First-principles data

[r2SCAN+rVV10] Mn single atom + V_Se(top) in free-standing 1H-MoSe₂ monolayer, initial adsorption site, atom arriving from below: Bader charge of Mn = 0.73 e, Hirshfeld moment of Mn = 5.34 μB, net spin moment = 7 μB, shortest Mn-Se distance = 2.60 Å
[r2SCAN+rVV10] single Mn atom on unsupported graphene with one V_C point defect, where the adatom comes to rest: Bader charge of Mn = 1.02 e, Hirshfeld moment of Mn = 2.87 μB, net spin moment = 3 μB, shortest Mn-C distance = 1.82 Å